First-principles data

At the PBE+D3(BJ) level, trigonal InGaAs$_2$(11-20) surface [P3m1] (film thickness 4.2 Å) shows an E$_{vac}$ − E$_{CBM}$ of 3.5 eV. According to DFT-PBEsol, orthorhombic lanthanum orthoantimonate(010) surface [Pbcn] (film thickness 19.4 Å) has an E$_{vac}$ − E$_{CBM}$ of 2.6 eV. According to HSE03, orthorhombic KC(100) surface [Immm] (film thickness 7.0 Å) has an E$_{vac}$ − E$_{CBM}$ of 1.0 eV. According to DFT-PBEsol, rhombohedral K$_4$ZnP$_2$(11-20) surface [R-3m] (film thickness 13.9 Å) has an E$_{vac}$ − E$_{CBM}$ of 2.3 eV. At the DFT-PBEsol level, germanium(110) surface (10.1-Å-thick slab passivated with hydrogen) shows an E$_{vac}$ − E$_{CBM}$ of 3.7 eV. According to DFT-PBEsol, trigonal ScInAl$_2$N$_4$(11-20) surface [P3m1] (film thickness 8.3 Å) has an E$_{vac}$ − E$_{CBM}$ of 3.4 eV. According to HSE06@PBE, the (11-20) surface of In2GaAlN4 [P3m1] (6.7 Å film) has an E$_{vac}$ − E$_{CBM}$ of 4.3 eV. According to PBE+D3, an atomically thin sheet of orthorhombic tin monoxide [Pmn2$_1$] (1 layer thick) has an E$_{vac}$ − E$_{CBM}$ of 2.8 eV. In experiments on SnO (P4/nmm), the electron affinity is 3.8 eV (printed film about 4 nm thick, UPS). According to PBE+D3, monoclinic Hg$_3$S$_2$Se(010) surface [Cm] (film thickness 19.0 Å) has an E$_{vac}$ − E$_{CBM}$ of 5.3 eV. At the DFT-r2SCAN level, pyrite-type osmium diselenide(001) surface (film thickness 5.9 Å) shows an E$_{vac}$ − E$_{CBM}$ of 4.6 eV. At the DFT-HSE06 level, anatase hafnium oxide(001) surface (film thickness 7.9 Å) shows an E$_{vac}$ − E$_{CBM}$ of 1.7 eV. Experiment gives HfO2 (phase not stated) an electron affinity of 2.7 eV. According to DFT (LDA), an atomically thin sheet of Sb$_2$Se$_2$Te (remark: doubtful) has an E$_{vac}$ − E$_{CBM}$ of 4.5 eV. According to MS2, the (100) surface of Ga3As2Sb [I-4m2] (6.3 Å film) (remark: doubtful: the step to a band edge, which was taken from another method's bands, may not hold here) has an E$_{vac}$ − E$_{CBM}$ of 4.7 eV. According to rev-vdW-DF2, an atomically thin sheet of monoclinic InGa$_3$Se$_4$ [Cm] (1 layer thick) (remark: doubtful) has an E$_{vac}$ − E$_{CBM}$ of 4.3 eV. At the DFT-PBEsol level, aluminum nitride(11-20) surface (film thickness 9.4 Å) shows an E$_{vac}$ − E$_{CBM}$ of 2.9 eV. When AlN (P63mc) is measured, the electron affinity is 1.9 eV. At the vdW-DF2 level, an atomically thin sheet of r-boron nitride (N = 4 layers) (remark: doubtful) shows an E$_{vac}$ − E$_{CBM}$ of 1.6 eV. In experiments on BN (cubic, F-43m), the electron affinity is -0.3 eV. According to DFT-PBEsol, orthorhombic Cd$_2$Hg$_3$SeTe$_4$(100) surface [Imm2] (film thickness 6.8 Å) has an E$_{vac}$ − E$_{CBM}$ of 4.1 eV. At the SCAN level, an atomically thin sheet of Bi$_3$SbTe$_3$Se$_3$ shows an E$_{vac}$ − E$_{CBM}$ of 4.8 eV. At the PBE+D3 level, the (0001) surface of α-quartz SiO2 [P3121] (7.4 Å film) shows an E$_{vac}$ − E$_{CBM}$ of 4.9 eV. Experimentally, SiO2 (amorphous) has an electron affinity of 0.9 eV (298 K). At the PBE+D3(BJ) level, orthorhombic cesium lead bromide(010) surface [Pnma] (film thickness 6.8 Å) shows an E$_{vac}$ − E$_{CBM}$ of 2.2 eV. According to DFT-PBEsol, an atomically thin sheet of arsenic (remark: doubtful: the cell's symmetry or starting geometry may have kept it from a lower structure) has an E$_{vac}$ − E$_{CBM}$ of 3.9 eV. At the r²SCAN+rVV10 level, a neutral Sb antisite on the Bi site (next to 1 Se and 5 Te) in a sheet of Bi$_3$SbSeSTe$_4$ (20-atom supercell) (remark: doubtful) shows an E$_{vac}$ − E$_{CBM}$ of 4.3 eV. At the DFT-PBEsol level, the (110) surface of zinc-blende BP [F-43m] (9.6 Å film) shows an E$_{vac}$ − E$_{CBM}$ of 5.2 eV. At the HSE06@PBE level, the (010) surface of LiBO2 [P21/c] (6.6 Å film) shows an E$_{vac}$ − E$_{CBM}$ of 0.9 eV. According to DFT-PBEsol, the (100) surface of OsSnS [Pmn21] (7.6 Å film) has an E$_{vac}$ − E$_{CBM}$ of 4.4 eV. According to DFT (LDA), rhombohedral Zn$_3$S$_2$Se(11-20) surface [R3m] (film thickness 7.7 Å) has an E$_{vac}$ − E$_{CBM}$ of 3.4 eV. According to DFT-r2SCAN, an atomically thin sheet of alpha-molybdenum trioxide (N = 2 layers) has an E$_{vac}$ − E$_{CBM}$ of 6.9 eV. Measurements on MoO3 (Pnma) find an electron affinity of 6.4 eV. According to DFT-PBE, rhombohedral ScZnAlO$_4$(11-20) surface [R3m] (film thickness 6.5 Å) has an E$_{vac}$ − E$_{CBM}$ of 2.7 eV. At the DFT (LDA) level, monoclinic HZO(010) surface [Pc] (film thickness 10.1 Å) shows an E$_{vac}$ − E$_{CBM}$ of 3.9 eV. At the PBE+D3 level, a sheet of CuI [P3m1] (2 layers) shows an E$_{vac}$ − E$_{CBM}$ of 2.7 eV. In experiments on CuI (F-43m), the electron affinity is 3 eV. According to PBE+D3(BJ), a sheet of Ge2AsP [Cm] (2 layers) (remark: doubtful) has an E$_{vac}$ − E$_{CBM}$ of 3.9 eV. At the DFT (LDA) level, the (110) surface of Ca3BN3 [P4/mmm] (10.1 Å film) shows an E$_{vac}$ − E$_{CBM}$ of 2.4 eV.